First-principles data

hafnium zirconate (space group Pc, No. 7), oxygen divacancy, O site with Hf×2, Zr×1 at ⟨d⟩ = 2.11 Å plus O site with Hf×2, Zr×2 at ⟨d⟩ = 2.19 Å, spin moment 1 μB at q = -1, 0 μB at q = -2, metastable configuration for q = -1 / DD-r²SCAN (remark: one charge is never the lowest (negative U); the host also self-traps holes; such values missed their lab check) / FWHM at 0 K of the luminescence from hole capture by a centre of charge -2 0.39 eV
monoclinic hafnium dioxide, complex of a substitutional silicon impurity at the hafnium site and a substitutional silicon impurity at the hafnium site, total magnetic moment 1 μB for q = -1 and 0 μB for q = -2 / HISS (remark: one charge is never the lowest (negative U); the host also self-traps holes; such values missed their lab check) / FWHM at 0 K of the luminescence from hole capture by a centre of charge -2 0.63 eV
cubic diamond (carbon), substitutional zinc, total magnetic moment 2 μB for q = 0 and 1 μB for q = -1 / r2SCAN (remark: the spin is unsure; such values missed their lab check) / emission FWHM at 0 K for electron capture in charge state 0 0.12 eV
sapphire (aluminium oxide), substitutional carbon impurity at the oxygen site, N↑ − N↓ equivalent to 1 μB at q = -1 and 0 μB at q = -2, higher-lying local minimum at q = -1 / r2SCAN (remark: such values missed their lab check) / emission FWHM at 0 K for electron capture in charge state -1 0.75 eV / FWHM at 0 K of the luminescence from hole capture by a centre of charge -2 0.73 eV